| crystal | symmetry | case | theory | result |
|---|---|---|---|---|
| Zn6S2Se3Te | Cm | -3.6% uniaxial strain along [010], other dimensions held | DFT-PBEsol | E(ε) − E(0) 11.17 meV per atom; uniaxial stress (tension positive) -4.436 GPa |
| BaTiO<sub>3</sub> | I4/m | biaxially strained by +2% in the (001) plane | DFT-PBE | E(ε) − E(0) 2.957 meV per atom; mean in-plane stress σ<sub>∥</sub> (positive = tensile) 1.633 GPa |
| ordered Si<sub>0.5</sub>Ge<sub>0.5</sub> | I-4m2 | uniaxial strain ∥ [110]: +1% | MACE-MPA-0 (machine-learned potential) | E(ε) − E(0) 0.572 meV per atom; uniaxial stress (tension positive) 0.857 GPa |
| LiAuF<sub>6</sub> | R-3 | biaxially strained by +0.8% in the (0001) plane | DFT-r2SCAN | E(ε) − E(0) 0.158 meV per atom; mean in-plane stress σ<sub>∥</sub> (positive = tensile) 0.245 GPa |
| GaAlP2 | R3m | +3% uniaxial strain along [1-100] | GFN1-xTB (tight binding) | E(ε) − E(0) 6.157 meV per atom; uniaxial stress (tension positive) 3.005 GPa |
| ZrTi<sub>2</sub>N<sub>3</sub> | Immm | biaxially strained by +0.5% in the (001) plane | PET-OMAD-S (machine-learned potential) | E(ε) − E(0) 0.781 meV per atom; mean in-plane stress σ<sub>∥</sub> (positive = tensile) 2.394 GPa |
| In<sub>2</sub>GaAlP<sub>4</sub> | I-4 | biaxially strained by -2% in the (100) plane | GFN1-xTB (tight binding) | E(ε) − E(0) 5.877 meV per atom; mean in-plane stress σ<sub>∥</sub> (positive = tensile) -2.010 GPa |
| ordered Mg<sub>0.75</sub>Cd<sub>0.25</sub> | Pm-3m | uniaxial strain ∥ [001]: +2.4% | CHGNet 0.3.0 (machine-learned potential) | E(ε) − E(0) 0.580 meV per atom; uniaxial stress (tension positive) 0.394 GPa |
| In<sub>8</sub>Te<sub>2</sub>Se<sub>3</sub>S<sub>3</sub> | P3m1 | uniaxial strain ∥ [1-100]: +0.8% | PBE+D3(BJ) | E(ε) − E(0) 0.299 meV per atom; uniaxial stress (tension positive) 0.420 GPa |
| B2AsSb | P3m1 | -2.4% biaxial strain in the (0001) plane, other dimensions held | PET-OMAD-S (machine-learned potential) | E(ε) − E(0) 16.53 meV per atom; mean in-plane stress σ<sub>∥</sub> (positive = tensile) -7.586 GPa |
| GaAl<sub>6</sub>P<sub>7</sub> | R3m | uniaxial strain ∥ [1-100]: +2% | revPBE | E(ε) − E(0) 3.345 meV per atom; uniaxial stress (tension positive) 2.495 GPa |
| gamma-InSe | R3m | -3% uniaxial strain along [0001] | SevenNet-0+D3(BJ) (machine-learned potential) | E(ε) − E(0) 2.826 meV per atom; uniaxial stress (tension positive) -1.243 GPa |